Compound & Symmetry & Case & Method & Result \\
\hline
spinel CdRh₂O₄ & - & (100) facet, outermost layer a half layer of Cd, subsurface 2 O & r2SCAN & outward displacement of the outermost Cd atoms relative to the slab centre -0.60 Å \\
tetragonal ordered Mg₀.₅Cd₀.₅Te & P4̄m2, tetragonal & (001) facet, outermost layer a half layer of Cd, subsurface Te & r2SCAN+rVV10 & outward displacement of the outermost Cd atoms relative to the slab centre -1.52 Å \\
orthorhombic SrZn₅ & Pnma, orthorhombic & (101) facet, outermost layer Sr, subsurface Zn & r2SCAN & outward displacement of the outermost Sr atoms relative to the slab centre -0.14 Å \\
orthorhombic TiPd₃Al & Cmcm, orthorhombic & (001) facet, outermost layer TiPd₃Al, subsurface TiPd₃Al & r2SCAN & outward displacement of the outermost Al atoms relative to the slab centre -0.07 Å; outward displacement of the outermost Ti atoms relative to the slab centre -0.04 Å \\